With DFT-HSE06, we obtain for a 2D sheet of Bi2Sb2SeTe5 (space group C2/m, #12) (thickness of 2 layers) an electron affinity (EA) of 4.35 eV. Calculations on the (11-20) surface plane of Ca2SbCl (space group P3m1, #156) (film thickness 9.2 Å) with HSE06@PBE yield an electron affinity (EA) of 2.46 eV. Calculations on a (11-20) film of K2PtC2 (about 10 Å thick (on the ordered crystal's own axes), with Cs for the outermost K) with DFT (LDA) yield an electron affinity (EA) of 1.37 eV. Experiment gives ZrO2 (phase not stated) an electron affinity of 2.07 eV. With DFT-PBEsol, we obtain for the (100) surface plane of ZrO2 (zirconia) (space group P4_2/nmc, #137) (film thickness 9.0 Å) an electron affinity (EA) of 2.12 eV.